| formula | system | functional | remark | lower limit of log10 of the uptake rate on TiN(100) over that on SiO2 (400 °C) | lower limit of log10 of the uptake rate on TiN(100) over that on SiO2 (550 °C) | upper limit of log10 of the uptake rate on TiN(100) over that on SiO2 (400 °C) | upper limit of log10 of the uptake rate on TiN(100) over that on SiO2 (550 °C) |
|---|---|---|---|---|---|---|---|
| bare TiN(100) vs. amorphous SiO2 (4.1 OH nm⁻²) | initial uptake of MoOF4 after the inhibitor acetylacetone (enol) (100 Pa; a full layer wherever it stays), P_prec = 10 Pa | transition-state theory on r2SCAN+rVV10 (no better than guessing on published processes) | this method missed its lab check on sticking probabilities; first steps on ideal surfaces, not a film's selectivity; one patch of a glass that a learned potential made; the limits are for a further step that takes 1 s or no time; the slab has a lower form; this approach missed its lab check on selectivity; uptake on TiN(100) may be too low | -6.8 | -8.1 | 0.5 | -2.2 |